Cu₃ErPb₂Sr₂O₈ (P4/mmm, No. 123) | r2SCAN | nearest-neighbour Cu–O distance 1.84 Å | nearest-neighbour Pb–O distance 2.16 Å | nearest-neighbour Er–O distance 2.37 Å | nearest-neighbour Sr–O distance 2.58 Å
NiRbCs₂Cl₆ (Fm3̄m, No. 225) | r²SCAN+U+rVV10 | nearest-neighbour Ni–Cl distance 2.32 Å | nearest-neighbour Rb–Cl distance 3.01 Å | nearest-neighbour Cs–Cl distance 3.79 Å
Pu₂DyBa₃O₉ (P3̄m1, No. 164) | r2SCAN | nearest-neighbour Pu–O distance 2.13 Å | nearest-neighbour Dy–O distance 2.23 Å | nearest-neighbour Ba–O distance 3.03 Å
Sn₃Ca₂O₈ (C2/m, No. 12) | r2SCAN | nearest-neighbour Sn–O distance 2.04 Å | nearest-neighbour Ca–O distance 2.31 Å
NbMg₃₀CuO₃₂ (P4/mmm, No. 123) | r2SCAN | nearest-neighbour Nb–O distance 1.98 Å | nearest-neighbour Mg–O distance 2.02 Å | nearest-neighbour Cu–O distance 2.21 Å
MgCuGa2 (Cmcm) | r2SCAN | nearest-neighbour Cu–Ga distance 2.48 Å | nearest-neighbour Mg–Cu distance 2.66 Å
CaPbCu2F8 (I-4) | r2SCAN | nearest-neighbour Cu–F distance 1.89 Å | nearest-neighbour Ca–F distance 2.32 Å | nearest-neighbour Pb–F distance 2.48 Å
La4C5Cl2 (C2/m) | r2SCAN | first-neighbor distance r(C–C) 1.30 Å | nearest-neighbour La–C distance 2.46 Å | nearest-neighbour La–Cl distance 3.00 Å
PuInNa₂Br₈ (P2/m, No. 10) | r²SCAN+U | nearest-neighbour In–Br distance 2.63 Å | nearest-neighbour Pu–Br distance 2.82 Å | nearest-neighbour Na–Br distance 2.88 Å
SrY2S4 (Fd-3m) | r²SCAN+rVV10 | nearest-neighbour Y–S distance 2.75 Å | nearest-neighbour Sr–S distance 2.82 Å
Ir₂NiFe (P4/mmm, No. 123) | r2SCAN | nearest-neighbour Fe–Ir distance 2.60 Å | nearest-neighbour Ni–Ir distance 2.60 Å
C₁₇H₁₁Cl₂N₃O (P1̄, No. 2) | r²SCAN+rVV10 | nearest-neighbour C–H distance 1.08 Å | nearest-neighbour C–O distance 1.23 Å | nearest-neighbour C–N distance 1.32 Å | first-neighbor distance r(C–C) 1.35 Å | nearest-neighbour C–Cl distance 1.73 Å
MnSc₃ (Cmcm, No. 63) | r2SCAN | nearest-neighbour Sc–Mn distance 2.90 Å
PtMnAcO₆ (P312, No. 149) | r2SCAN | nearest-neighbour Mn–O distance 1.89 Å | nearest-neighbour Pt–O distance 1.98 Å | nearest-neighbour Ac–O distance 2.51 Å
Pt₅Co₃ (P4/mmm, No. 123) | r2SCAN | nearest-neighbour Co–Pt distance 2.62 Å
Sc₂H (Pna2₁, No. 33) | r2SCAN | nearest-neighbour Sc–H distance 2.01 Å